First-principles data

With r²SCAN, we obtain for a neutral Pd vacancy (site 4 of 5) in ZrTi3Pd12 in P4/mmm (32-atom cell, from the pure elements) a formation enthalpy of 2.17 eV.
With r²SCAN, we obtain for a neutral iron antisite on the bismuth site (Fe<sub>Bi</sub>) in Bi<sub>2</sub>FeAlO<sub>6</sub> in R-3, #148 (40-atom supercell, referenced to the pure elements) (remark: not the ground state) a formation enthalpy of 0.45 eV.
With PET-OMAD-S (machine-learned potential), we obtain for a neutral titanium antisite on the aluminum site (Ti<sub>Al</sub>) in ordered TiPtCuIn<sub>0.5</sub>Al<sub>0.5</sub> in P-4m2, #115 (32-atom supercell, referenced to the pure elements) a formation enthalpy of 1.05 eV.
With r2SCAN+D4, we obtain for a neutral hydrogen vacancy (V<sub>H</sub>) in Na<sub>2</sub>HOBr in P2<sub>1</sub>/m, #11 (30-atom supercell, referenced to the pure elements) a formation enthalpy of 2.86 eV.
With r2SCAN-L, we obtain for a neutral iridium vacancy (V<sub>Ir</sub>) in Ir<sub>2</sub>PdSi<sub>2</sub> in P4/mbm, #127 (40-atom supercell, referenced to the pure elements) (remark: doubtful: it includes the strain energy of another functional's geometry) a formation enthalpy of 0.92 eV.
With SevenNet-0 (machine-learned potential), we obtain for neutral interstitial hydrogen (H<sub>i</sub>) in NbPdGe in P-62m, #189 (27-atom supercell, referenced to the pure elements) a formation enthalpy of 0.00 eV.
With r2SCAN+rVV10, we obtain for a neutral aluminum vacancy (Vac<sub>Al</sub>) (site 1 of 2) in V<sub>12</sub>MnAl<sub>3</sub> in Pmmm, #47 (32-atom supercell, referenced to the pure elements) a formation enthalpy of 4.07 eV.
Calculations on neutral interstitial carbon (C<sub>i</sub>) in Rh<sub>4</sub>PtGa<sub>5</sub> in P4/mmm, #123 (40-atom supercell, referenced to the pure elements) with SOGGA (remark: doubtful: it includes the strain energy of another functional's geometry) yield a formation enthalpy of 2.94 eV.